Calculated properties

Calculations on Ca on Ga's site next to Si on Ga's site in wurtzite GaN (P63mc) (charge +1, spin 1/2, about C1 symmetry, nucleus: Ga with 4 N at 1.94 to 1.95 Å, 3.38 Å from the atom with the most spin) with DD-PBE0 on HSE06 geometries yield a quadrupole coupling eQVzz/h of ⁶⁹Ga of -3.64 MHz and a net spin on the atom (in its Voronoi cell) of -0.002 electrons.